a-SiO2 with a surface OH coverage of 4.1 per nm², acetic acid adsorbed, slab cell with a surface area of 1.45 nm² by transition-state theory on optB88-vdW//r2SCAN+rVV10 (remark: not checked against measurements; one patch of a glass that a learned potential made; the slab has a lower form) -> Arrhenius activation energy of molecular desorption (250 °C) 1.08 eV, log10 of the rate constant of molecular desorption in s⁻¹ (150 °C) 4.9, log10 of the rate constant of molecular desorption in s⁻¹ (250 °C) 7.4, log10 of the rate constant of molecular desorption in s⁻¹ (350 °C) 9.0, log10 of the rate constant of molecular desorption in s⁻¹ (450 °C) 10.2
Si(CH3)3* dissociation into Si(CH3)2* and CH3* on Cu(111) by rev-vdW-DF2 (remark: not checked against measurements) -> reaction energy (each species adsorbed separately) 0.82 eV